A surface N atom (bonded to 5 Ti, and to Si of the adsorbate; 0.3 Å above the adsorbate-free surface's top heavy atom) beside the adsorbed product of the step SiMe3(NHSiMe3) → SiMe3* + NHSiMe3* on clean TiN(100) slab (adsorbate coverage of 0.86 per nm²) was studied in PBEsol ΔSCF on r²SCAN+rVV10 geometries (remark: its lab check passed, but had no case like this; the program warned about the relaxation's electronic state; the product may have lower forms), where its E_B(N 1s) (E_F = 0, calibrated to one experimental line) equals 397.73 eV and its binding energy offset of the nitrogen 1s photoemission peak from the substrate's own peak equals 0.30 eV. Within HSE06 ΔSCF on r²SCAN+rVV10 geometries, an N atom (in C2H6N; bonded to 2 C, and to Ge of the surface) of reacted Sn(NMe2)4 (split into C6H18N3Sn (on Ge) and C2H6N (on Ge)) on adsorbate-free Ge(100) with buckled Ge-Ge dimers in a p(2×2) arrangement (adsorbate coverage of 0.78 per nm²) (remark: its lab check passed, but had no case like this; other products may be lower) is found to have a binding energy E_b of the nitrogen 1s level with respect to the vacuum level of the surface without adsorbates (calibrated to one measured line) of 402.62 eV. Within PBEsol ΔSCF on r²SCAN+rVV10 geometries, an N atom (in C2H6N; bonded to 2 C, and to Zr of the surface; N-C 1.43 to 1.45 Å, N-surface Zr 2.13 Å) of the adsorbed product of the step Hf(NMe2)3* → Hf(NMe2)2* + NMe2* (earlier: Hf(NMe2)4 dissociates at its bond to NMe2) on bare monoclinic ZrO2(-111) (coverage 0.75 per nm²) (remark: its lab check passed, but had no case like this; the product may have lower forms) is found to have a binding energy E_b of the nitrogen 1s level with respect to the vacuum level of the surface without adsorbates (calibrated to one measured line) of 402.83 eV. Within PBEsol ΔSCF on r²SCAN+rVV10 geometries, an N atom (bonded to 2 H and C, and to Ru of the surface) of intact adsorbed (3-aminopropyl)triethoxysilane on Ru(0001)-p(2×2)-O (θ = 1/4, hcp sites) (adsorbate coverage of 0.57 per nm²) (remark: its lab check passed, but had no case like this) is found to have an E_B(N 1s) (E_F = 0, calibrated to one experimental line) of 399.70 eV. Within HSE06 ΔSCF on r²SCAN+rVV10 geometries, a surface N atom (bonded to 2 H and Hf, and to N of the adsorbate; 1.1 Å above the adsorbate-free surface's top heavy atom) beside reacted NF3 (split into F2N (on N) and F (on Hf)) on aminated m-HfO2(001) surface with bridging NH2 and bridging OH coverages of 3.8 and 3.8 nm⁻², respectively (adsorbate coverage of 0.95 per nm²) (remark: its lab check passed, but had no case like this; the surface is metastable, as it has a lower form; other products may be lower) is found to have a binding energy E_b of the nitrogen 1s level with respect to the vacuum level of the surface without adsorbates (calibrated to one measured line) of 406.25 eV. Within r²SCAN ΔSCF on r²SCAN+rVV10 geometries, a surface N atom (bonded to 3 Ga, and to Al of the adsorbate; level with the adsorbate-free surface's top heavy atom; one of 2 alike) beside intact adsorbed AlCl3 on clean GaN(10-10) slab (adsorbate coverage of 1.01 per nm²) (remark: its lab check passed, but had no case like this; at best metastable, as a reacted form is lower) is found to have a binding energy E_b of the nitrogen 1s level with respect to the vacuum level of the surface without adsorbates (calibrated to one measured line) of 401.79 eV, a binding energy offset of the nitrogen 1s photoemission peak from the substrate's own peak of 0.00 eV, an initial-state component of the N 1s binding energy shift with respect to the substrate line of -0.14 eV and a final-state contribution to the N 1s core-level shift relative to the substrate peak of 0.14 eV. Within r²SCAN ΔSCF on r²SCAN+rVV10 geometries, an N atom (bonded to 2 C and Si) of intact adsorbed SiH3(NMe2) on Mo(110) with half a monolayer of O adsorbed at three-fold hollows in a (2×1) pattern (adsorbate coverage of 0.89 per nm²) (remark: its lab check passed, but had no case like this; at best metastable, as a reacted form is lower) is found to have an E_B(N 1s) (E_F = 0, calibrated to one experimental line) of 398.64 eV. An N atom (in C12H33HfN4; bonded to 2 C and Hf; N-C 1.45 to 1.46 Å, N-Hf 2.07 Å; one of 2 alike) of reacted Hf(NEtMe)4 (turned into C12H33HfN4 (with H from the slab, on O)) on hydroxylated bixbyite In2O3(111), with 3.4 bridging OH per nm² (coverage 0.56 per nm²) was studied in HSE06 ΔSCF on r²SCAN+rVV10 geometries (remark: its lab check passed, but had no case like this; other products may be lower), where its binding energy E_b of the nitrogen 1s level with respect to the vacuum level of the surface without adsorbates (calibrated to one measured line) equals 402.28 eV. Within LAK ΔSCF on r²SCAN geometries, an added N atom (bonded to 3 Pt at 2.03 to 2.11 Å and 2 Hf at 2.36 to 2.74 Å; 1.2 Å outside the electrode's outer plane) at interstitial N (1.2 Å outside the electrode's outer plane) in a stack of m-HfO2(010) between Pt(111) electrodes (remark: atoms' shifts narrowly missed their lab check; one small model of the interface; the oxide's binding energies are probably too high) is found to have a N 1s core-electron binding energy (CEBE) from the Fermi level, with one-line calibration to experiment of 397.18 eV. A surface N atom (bonded to H and Al, and to Si of the adsorbate; accepting an H bond from N, donating an H bond to N; level with the adsorbate-free surface's top heavy atom) beside the adsorbed product of the step N-H* + SiH3(NiPr2) → N-SiH3* + HNiPr2 on AlN(10-10), with one NH2 on each top Al and one H on each top N (coverage 1.08 per nm²) was studied in PBEsol ΔSCF on r²SCAN+rVV10 geometries (remark: its lab check passed, but had no case like this; the product may have lower forms), where its binding energy E_b of the nitrogen 1s level with respect to the vacuum level of the surface without adsorbates (calibrated to one measured line) equals 401.51 eV and its binding energy offset of the nitrogen 1s photoemission peak from the substrate's own peak equals 0.57 eV. An N atom (in C4H12NSi; bonded to 2 C and Si) of the adsorbed product of the step O-H* + SiH2(NEt2)2 → O-SiH2(NEt2)* + HNEt2 on hydroxylated wurtzite ZnO(10-10) with 3.0 terminal OH, 3.0 bridging OH and 3.0 H2O per nm² (adsorbate coverage of 0.75 per nm²) was studied in r²SCAN ΔSCF on r²SCAN+rVV10 geometries (remark: its lab check passed, but had no case like this; the product may have lower forms), where its binding energy E_b of the nitrogen 1s level with respect to the vacuum level of the surface without adsorbates (calibrated to one measured line) equals 402.72 eV. Within PBEsol ΔSCF on r²SCAN+rVV10 geometries, an N atom (in C6H18HfN3; bonded to 2 C and Hf) of reacted HfCp(NMe2)3 (split into C6H18HfN3 (on Si and Ti) and C5H5 (on Ti)) on clean C54 TiSi2(001) surface (adsorbate coverage of 0.64 per nm²) (remark: its lab check passed, but had no case like this; the thin slab distorts; the surface is metastable, as it has a lower form; other products may be lower; the hole is probably overscreened in this small cell; a charge-transfer final state, so the main line may lie higher) is found to have an E_B(N 1s) (E_F = 0, calibrated to one experimental line) of 398.27 eV. Within PBEsol ΔSCF on r²SCAN+rVV10 geometries, an N atom (in H3N2; bonded to H and N, and to 2 Cu of the surface) of the adsorbed product of the step N2H4 → NHNH2* + H* (N2H4 dissociates at a bond to H) on adsorbate-free Cu(110) (adsorbate coverage of 0.93 per nm²) (remark: the product may have lower forms) is found to have an E_B(N 1s) (E_F = 0, calibrated to one experimental line) of 398.92 eV. Within r²SCAN ΔSCF on r²SCAN+rVV10 geometries, a surface N atom (bonded to 2 H and Si, and to Ti of the adsorbate; donating an H bond to Cl, donating an H bond to N; level with the adsorbate-free surface's top heavy atom) beside the adsorbed product of the step Hf-N-H* + TiCl4 → Hf-N-TiCl3* + HCl (earlier: HfCl4 binds at N-H and loses Cl as HCl, then NH3 replaces the grafted group's Cl with NH2, releasing HCl (three times)) on (0001) face of beta-Si3N4 bearing 6.0 NH2 and 6.0 NH species per square nanometre (adsorbate coverage of 0.67 per nm²) (remark: its lab check passed, but had no case like this; the product may have lower forms) is found to have a binding energy E_b of the nitrogen 1s level with respect to the vacuum level of the surface without adsorbates (calibrated to one measured line) of 401.68 eV, a binding energy offset of the nitrogen 1s photoemission peak from the substrate's own peak of 1.26 eV, an initial-state component of the N 1s binding energy shift with respect to the substrate line of 0.86 eV and a final-state contribution to the N 1s core-level shift relative to the substrate peak of 0.40 eV. An N atom (bonded to 2 C and Si) of intact adsorbed SiMe2(NMe2)2 on α-cristobalite SiO2(101) with 4.9 F per nm² (coverage 0.61 per nm²) was studied in r²SCAN ΔSCF on r²SCAN+rVV10 geometries (remark: its lab check passed, but had no case like this), where its binding energy E_b of the nitrogen 1s level with respect to the vacuum level of the surface without adsorbates (calibrated to one measured line) equals 404.87 eV. An N atom (bonded to 2 C and Si, and to W of the surface) of intact adsorbed trimethyl(pyrrolidino)silane on adsorbate-free W(110) (adsorbate coverage of 0.88 per nm²) was studied in RPBE ΔSCF on r²SCAN+rVV10 geometries (remark: its lab check passed, but had no case like this), where its E_B(N 1s) (E_F = 0, calibrated to one experimental line) equals 399.34 eV.